DFT results

AlInSc2N4 [R-3m, rhombohedral] by PBEsol => elastic constant C33 423.5 GPa, elastic constant C44 106.4 GPa, Poisson's ratio (Hill average) 0.256, longitudinal speed of sound in a polycrystal 8.272 km/s, transverse speed of sound in a polycrystal 4.734 km/s, elastic Debye temperature 708.6 K
PdRb2F6 [P-3m1, trigonal] by PBEsol => elastic constant C33 30.90 GPa, elastic constant C44 7.66 GPa, Poisson's ratio (Hill average) 0.299, longitudinal speed of sound in a polycrystal 2.900 km/s, transverse speed of sound in a polycrystal 1.554 km/s, elastic Debye temperature 204.1 K
Mo2Ti3 [R-3m, rhombohedral] by HSE06 => elastic constant C33 283.9 GPa, elastic constant C44 70.65 GPa, Poisson's ratio (Hill average) 0.321, longitudinal speed of sound in a polycrystal 6.096 km/s, transverse speed of sound in a polycrystal 3.128 km/s, elastic Debye temperature 412.5 K [experiment: Ti0.6Mo0.4 (alloy, bcc (β), Im-3m): Debye temperature 365 K (calorimetric, low-temperature specific heat)]
SnNi6Ta [P4/mmm, tetragonal] by PBEsol => elastic constant C33 296.0 GPa, elastic constant C44 111.3 GPa, Poisson's ratio (Hill average) 0.306, longitudinal speed of sound in a polycrystal 5.521 km/s, transverse speed of sound in a polycrystal 2.920 km/s, elastic Debye temperature 422.5 K
Sn2RuNiLa [I-4m2, tetragonal] by PBEsol => elastic constant C33 147.0 GPa, elastic constant C44 44.21 GPa, Drude plasma energy (mean over directions) 3.547 eV, Drude plasma energy (in the basal plane) 2.971 eV, Drude plasma energy (along c) 4.484 eV, resistivity times mean free path, ρλ (mean over directions) 16.61 10⁻¹⁶ Ω m²
Al5InN4Sb2 [R3, rhombohedral] by PBEsol => elastic constant C33 129.9 GPa, elastic constant C44 16.39 GPa, Poisson's ratio (Hill average) 0.345, longitudinal speed of sound in a polycrystal 5.363 km/s, transverse speed of sound in a polycrystal 2.610 km/s, elastic Debye temperature 335.0 K
NiCrV4 [P4/mmm, tetragonal] by PBEsol => elastic constant C33 314.2 GPa, elastic constant C44 46.49 GPa, Poisson's ratio (Hill average) 0.385, longitudinal speed of sound in a polycrystal 6.403 km/s, transverse speed of sound in a polycrystal 2.773 km/s, elastic Debye temperature 405.2 K
LiGeP [R3m, rhombohedral] by LDA => elastic constant C33 55.41 GPa, elastic constant C44 17.84 GPa, Poisson's ratio (Hill average) 0.236, longitudinal speed of sound in a polycrystal 5.012 km/s, transverse speed of sound in a polycrystal 2.945 km/s, elastic Debye temperature 369.8 K
CuInSiS4 [I-4] by PBEsol => elastic constant C33 64.03 GPa, elastic constant C44 35.11 GPa, Poisson's ratio (Hill average) 0.284, longitudinal speed of sound in a polycrystal 4.494 km/s, transverse speed of sound in a polycrystal 2.468 km/s, elastic Debye temperature 296.1 K
SnCdZnO3 [P-3m1] by HISS => elastic constant C33 262.9 GPa, elastic constant C44 40.90 GPa, Poisson's ratio (Hill average) 0.399, longitudinal speed of sound in a polycrystal 5.029 km/s, transverse speed of sound in a polycrystal 2.063 km/s, elastic Debye temperature 298.0 K
Ru5CoW2 [I4/mmm, tetragonal] by PBEsol => elastic constant C33 466.5 GPa, elastic constant C44 240.0 GPa, highest zone-centre vibration of the computed cell 269.7 cm⁻¹, Poisson's ratio (Hill average) 0.282, longitudinal speed of sound in a polycrystal 6.248 km/s, transverse speed of sound in a polycrystal 3.441 km/s
AgPd8 [I4/mmm, tetragonal] by PBEsol => elastic constant C33 234.9 GPa, elastic constant C44 83.66 GPa, highest zone-centre vibration of the computed cell 198.7 cm⁻¹, Poisson's ratio (Hill average) 0.366, longitudinal speed of sound in a polycrystal 4.735 km/s, transverse speed of sound in a polycrystal 2.178 km/s
Pt8Ta [I4/mmm, tetragonal] by PBEsol => elastic constant C33 384.1 GPa, elastic constant C44 126.5 GPa, Poisson's ratio (Hill average) 0.345, longitudinal speed of sound in a polycrystal 4.452 km/s, transverse speed of sound in a polycrystal 2.167 km/s, elastic Debye temperature 292.9 K
IrSnF6 [R-3, rhombohedral] by r²SCAN => elastic constant C33 64.03 GPa, elastic constant C44 30.61 GPa, Poisson's ratio (Hill average) 0.272, longitudinal speed of sound in a polycrystal 2.850 km/s, transverse speed of sound in a polycrystal 1.594 km/s, elastic Debye temperature 218.9 K
YTlSnI6 [P312] by BLYP => elastic constant C33 10.91 GPa, elastic constant C44 3.64 GPa, Poisson's ratio (Hill average) 0.334, longitudinal speed of sound in a polycrystal 1.920 km/s, transverse speed of sound in a polycrystal 0.958 km/s, elastic Debye temperature 85.88 K
Ti6PtTe2 [P-62m] by PBEsol => elastic constant C33 191.0 GPa, elastic constant C44 62.92 GPa, Poisson's ratio (Hill average) 0.315, longitudinal speed of sound in a polycrystal 5.248 km/s, transverse speed of sound in a polycrystal 2.729 km/s, elastic Debye temperature 349.5 K
Ta7Ni [P4/mmm, tetragonal] by PBEsol => elastic constant C33 286.6 GPa, elastic constant C44 85.60 GPa, Poisson's ratio (Hill average) 0.337, longitudinal speed of sound in a polycrystal 4.370 km/s, transverse speed of sound in a polycrystal 2.167 km/s, elastic Debye temperature 283.1 K
beryllium monosulfide (BeS) [P42/mnm, tetragonal] by r²SCAN => elastic constant C33 199.3 GPa, elastic constant C44 56.42 GPa, Poisson's ratio (Hill average) 0.271, longitudinal speed of sound in a polycrystal 8.290 km/s, transverse speed of sound in a polycrystal 4.645 km/s, elastic Debye temperature 622.3 K
Sn2TaS2Se4 [P3m1, trigonal] by r²SCAN+rVV10 => elastic constant C33 33.71 GPa, elastic constant C44 9.90 GPa, Poisson's ratio (Hill average) 0.243
Ca2MnI6 [P-31m] by LDA => elastic constant C33 28.11 GPa, elastic constant C44 7.41 GPa, Poisson's ratio (Hill average) 0.280
TiHfBS [P-3m1, trigonal] by PBEsol => elastic constant C33 321.3 GPa, elastic constant C44 145.7 GPa, Poisson's ratio (Hill average) 0.207, longitudinal speed of sound in a polycrystal 6.348 km/s, transverse speed of sound in a polycrystal 3.859 km/s, elastic Debye temperature 524.5 K
HfSc2MgO6 [R-3, rhombohedral] by LDA => elastic constant C33 153.7 GPa, elastic constant C44 47.62 GPa, Poisson's ratio (Hill average) 0.256, longitudinal speed of sound in a polycrystal 6.556 km/s, transverse speed of sound in a polycrystal 3.752 km/s, elastic Debye temperature 548.4 K
HgMgTe2 [P3m1, trigonal] by PBEsol => elastic constant C33 62.51 GPa, elastic constant C44 9.85 GPa, Poisson's ratio (Hill average) 0.359, longitudinal speed of sound in a polycrystal 3.056 km/s, transverse speed of sound in a polycrystal 1.433 km/s, elastic Debye temperature 148.2 K
Ga2AgAu2La [P-3m1, trigonal] by PBEsol => elastic constant C33 116.1 GPa, elastic constant C44 30.32 GPa, Drude plasma energy (mean over directions) 4.923 eV, Drude plasma energy (in the basal plane) 5.541 eV, Drude plasma energy (along c) 3.362 eV, resistivity times mean free path, ρλ (mean over directions) 12.88 10⁻¹⁶ Ω m²